Computed values

crystal, space group, case, method, remark, result, experiment
AgP₂F₁₂, P-1, "freestanding sheet, layer number N = 1", r²SCAN+D3(BJ), -, average nearest-neighbor distance 1.651 Å; out-of-plane distance between the outermost atoms 6.732 Å; length of lattice vector a 4.961 Å; unit cell dimension b 5.074 Å, -
Ru3OsP2O10, C2/m, -, N12, doubtful: it includes the strain energy of another functional's geometry, E_form -1.18 eV per atom, -
stannite Cu2HgGeS4, I-42m, "Zn substituting for Cu, 1 in 8", DFT (r2SCAN), -, length of lattice vector a 5.578 Å; c 10.41 Å; average nearest-neighbor distance at the 4-coordinate dopant site 2.357 Å; volumetric strain based on volume per atom 1.768 %, -
ordered SrCuInSe₂.₅S₀.₅, Cm, -, hybrid DFT (HSE06), doubtful: it includes the strain energy of another functional's geometry, formation energy referenced to the Cmcm phases of SrCuInS₃ and SrCuInSe₃ 4.476 meV per atom, -
wurtzite cadmium(II) oxide(11-20) surface, -, slab thickness = 3.6 Å, SevenNet-l3i5 (machine-learned potential), -, γ_surf 0.63 J/m², "CdO (Fm-3m): mean surface energy = 0.5 J/m² (rough surface enthalpy from heat of dissolution of powder, heat of solution calorimetry)"
Be₃ZnS₃Se, R3m, "P_Se center, 1 out of 4", DFT (PBEsol), "doubtful: the moment doesn't fit the electron count, so bands are partly filled on this k-mesh", computed maximum bandgap in the neighbourhood of the Fermi energy 0.890 eV; computed highest occupied to lowest unoccupied eigenvalue gap 0.000 eV, -
Y₄Au₃Zn, Pmm2, "neutral Y_Au center (site 2 of 3), periodic cell with 32 atoms", SG4, -, "near-Fermi-level density of states (DOS, window half-width ≈ 0.4 eV) 0.912 states/eV per atom", -
Ca2Ir4Ga3Sn, P-4m2, "neutral Sn-on-Ir antisite (site 2 of 3), 30-atom cell, from the pure elements", DFT (LDA), doubtful: it includes the strain energy of another functional's geometry, energy of formation 0.77 eV, -
ordered Mg₀.₅Cd₀.₅Te(010) surface, Cm, slab thickness = 6.9 Å, DFT (PBEsol), -, E_vac − E_CBM 3.57 eV, -
Bi₂SSe₂(010) surface, Pnma, slab thickness = 4.1 Å, DFT (PBEsol), -, γ_surf 0.28 J/m², -
Zr3RuZn2, P-3m1, "neutral Zn-on-Ru antisite, 36-atom cell, from the pure elements", DFT (r2SCAN), -, energy of formation 0.40 eV, -
Ca₃Pd₂Ag(110) surface, P4/mmm, slab thickness = 10.0 Å, r²SCAN+SOC, -, γ_surf 0.71 J/m², -
YScCu₂O₄, P-3m1, -, HISS, -, computed smallest direct gap 4.497 eV, -
Ti₄AuAg, P4/mmm, "neutral Ag_Ti center (next to 4 Ag and 8 Ti), periodic cell with 24 atoms", DFT (r2SCAN), -, "near-Fermi-level density of states (DOS, window half-width ≈ 0.4 eV) 0.741 states/eV per atom", -
chalcopyrite cadmium tin arsenide, I-42d, "P_As center, 1 out of 20", DFT (r2SCAN), -, substitution energy 0.08 eV, -
ordered Hg₀.₅Zn₀.₅Te(110) surface, I-42d, slab thickness = 8.9 Å, hybrid DFT (HSE06), -, E_vac − E_CBM 3.69 eV, -
Cd₃HgZn₃Te₇, Cm, -, WC, -, computed maximum bandgap in the neighbourhood of the Fermi energy 0.472 eV; computed highest occupied to lowest unoccupied eigenvalue gap 0.472 eV, -
Pt₃Sn(0001) surface, P6₃/mmc, slab thickness = 4.6 Å, hybrid DFT (HSE06), doubtful: it includes the strain energy of another functional's geometry, γ_surf 1.29 J/m², -
RhAu₇, Fm-3m, "Ag_Au center (next to 12 Au), 1 out of 28", DFT (r2SCAN), -, "near-Fermi-level density of states (DOS, window half-width ≈ 0.4 eV) 0.562 states/eV per atom", -
Pd₃NiGa₄, R3, "Au_Ni center, 1 out of 4", mBEEF, -, "near-Fermi-level density of states (DOS, window half-width ≈ 0.4 eV) 0.253 states/eV per atom", -
CaFAt, P4/nmm, "freestanding sheet, number of layers: 3", HSEsol, -, E_vac − E_CBM 2.49 eV, -
TiTaMnIr, -, "film, in (110) orientation,, thickness ≈ 9 Å, Pt substituted for the outermost Ir", DFT (PBEsol), -, "near-Fermi-level density of states (DOS, window half-width ≈ 0.2 eV) 0.596 states/eV per atom", -
Zr₂BTe, P6₃/mmc, "neutral V_Te center, supercell size: 32 atoms, reference: pure elements", DFT (r2SCAN), -, energy of formation 3.38 eV, -
ordered Zr₀.₅Ti₀.₅Te₂, P2/m, "Ca_Ti center, 1 out of 4", hybrid DFT (HSE06), doubtful: it includes the strain energy of another functional's geometry, substitution energy 0.02 eV, -